{"formula": "Mo2S3Te", "sg": "P21/m, #11", "case": "two-dimensional crystal, 2L", "xc": "vdW-DF-cx", "ionization potential [eV]": 5.99}
{"formula": "TiAl2N3", "sg": "Pmmn", "case": "(010) surface, 4.1 Å film", "xc": "GGA-PBEsol", "mean distance to the nearest neighbour [Å]": 2.020, "distance between the film's outermost nuclei [Å]": 2.131, "shortest distance between two atoms [Å]": 2.009}
{"formula": "NbWSi4", "sg": "Cmmm", "case": "(100) surface, 6.8 Å film", "xc": "r²SCAN", "work function [eV]": 4.18}
{"formula": "KCdCl3", "sg": "Pm-3m", "xc": "GGA-PBEsol", "lattice constant a [Å]": 5.158, "density [g/cm³]": 3.121, "mean distance to the nearest neighbour [Å]": 2.792, "mean distance from K to its 12 nearest neighbours [Å]": 3.647, "expt.": "KCdCl3 (E24, Pnma): density 3.33 g/cm³"}
{"formula": "thallium bismuth selenide", "sg": "R-3m, #166", "case": "+1.2% biaxial strain in the (0001) plane, indexed on the ordered cell", "xc": "HSE", "calculated widest gap near the Fermi level [eV]": 0.379, "calculated gap between filled and empty levels [eV]": 0.379}
{"formula": "IrPt", "sg": "R-3m, #166", "case": "neutral platinum vacancy, supercell size: 32 atoms", "xc": "optB88-vdW", "density of states within about 0.4 eV of the Fermi level [states/eV per atom]": 1.292}
{"formula": "Mg7ZnO8", "sg": "P2/m, #10", "xc": "HSE06@PBE", "calculated widest gap near the Fermi level [eV]": 5.482, "calculated gap between filled and empty levels [eV]": 5.482}
{"formula": "wurtzite magnesium selenide(11-20) surface", "case": "slab thickness = 10.5 Å", "xc": "HSE06@PBE", "calculated smallest direct gap [eV]": 3.745, "expt.": "bulk MgSe (zincblende, F-43m): band gap 4.0 eV"}
{"formula": "SnSiGe2", "sg": "P3m1, #156", "xc": "GGA-PBEsol", "density [g/cm³]": 4.895, "mean distance to the nearest neighbour [Å]": 2.469, "lattice constant a [Å]": 4.101, "lattice constant c [Å]": 6.802, "mean distance from Si to its 4 nearest neighbours [Å]": 2.462, "mean distance from Ge to its 4 nearest neighbours [Å]": 2.527}
{"formula": "CoCu", "sg": "P-6m2", "xc": "GGA-PBEsol", "density of states within about 0.2 eV of the Fermi level [states/eV per atom]": 1.038, "mean Fermi velocity [10⁵ m/s]": 3.126, "spin polarisation near the Fermi level [%]": -66.32, "shear modulus (Hill average) [GPa]": 73.26, "Young's modulus (Hill average) [GPa]": 195.5, "elastic constant C11 [GPa]": 333.0}
{"formula": "Ca3CdC4O12", "sg": "P-1", "xc": "r²SCAN", "volume [Å³ per atom]": 12.3}
{"formula": "ScAlBr6", "sg": "R-3", "xc": "GGA-PBE", "energy of formation [eV per atom]": -1.39}